Calculated properties

At the r²SCAN molecular dynamics level, one impact of a neutral 25 eV He atom on clean (100)-oriented tungsten surface (perpendicular impact on a slab at 0 K, lateral offsets of 0.55 Å from an uppermost W and 1.49 Å from W lying 1.5 Å below the top, depth positive below the highest host atom) (remark: one trajectory, not a mean) shows a kinetic energy of the slab (at 0.4 fs) of 0.00 eV, a kinetic energy of the slab (at 2.2 fs) of 0.00 eV, a kinetic energy of the slab (at 4.1 fs) of 0.00 eV, a kinetic energy of the slab (at 6 fs) of 0.00 eV, a kinetic energy of the slab (at 8.5 fs) of 0.25 eV and a kinetic energy of the slab (at 11.1 fs) of 1.18 eV.
According to r²SCAN molecular dynamics, one impact of a neutral 50 eV Ar atom on β-Si<sub>3</sub>N<sub>4</sub>(0001) slab with 6.0 Si–H groups and 6.0 NH groups per nm² (incidence ⊥ surface, H 0.10 Å off the incident axis at height 0.6 Å, N 0.53 Å off it at depth 0.2 Å, slab T = 0 K, depth from the top host atom (+ below, − above)) (remark: one trajectory, not a mean) has a kinetic energy of the slab (at 0.8 fs) of 0.00 eV, a kinetic energy of the slab (at 5 fs) of 0.00 eV, a kinetic energy of the slab (at 9.2 fs) of 0.03 eV, a kinetic energy of the slab (at 13.4 fs) of 1.35 eV, a kinetic energy of the slab (at 16.6 fs) of 5.99 eV and a kinetic energy of the slab (at 18.1 fs) of 7.35 eV.
At the r²SCAN molecular dynamics level, one impact of a neutral 25 eV Ar atom on bare MgO(100) (incident along the normal, on a line that passes 1.09 Å from O at the top and 1.11 Å from Mg at the top, slab at 0 K, depths below the host's highest atom, negative above it) (remark: the total energy wasn't well conserved; one trajectory, not a mean) shows a kinetic energy of the slab (at 1.2 fs) of 0.00 eV, a kinetic energy of the slab (at 7.1 fs) of 0.00 eV, a kinetic energy of the slab (at 13 fs) of 0.00 eV, a kinetic energy of the slab (at 19 fs) of 0.04 eV, a kinetic energy of the slab (at 25.5 fs) of 1.34 eV and a kinetic energy of the slab (at 28.7 fs) of 4.33 eV.
According to r²SCAN molecular dynamics, one impact of a neutral 25 eV Ar atom on α-cristobalite SiO2(101) with 4.9 Si-H per nm² (incident along the normal, aimed at a point 0.1 Å from the highest Si atom, on a line that passes 0.68 Å from H 1.3 Å above the top and 0.10 Å from Si at the top, slab at 0 K, depths below the host's highest atom, negative above it) (remark: the total energy wasn't well conserved; one trajectory, not a mean) has a kinetic energy of the slab (at 51.2 fs) of 11.93 eV, a kinetic energy of the slab (at 78.4 fs) of 7.91 eV, a kinetic energy of the slab (at 103.8 fs) of 8.47 eV, a kinetic energy of the slab (at 143.9 fs) of 12.99 eV and a kinetic energy of the slab (at 345.1 fs) of 7.36 eV.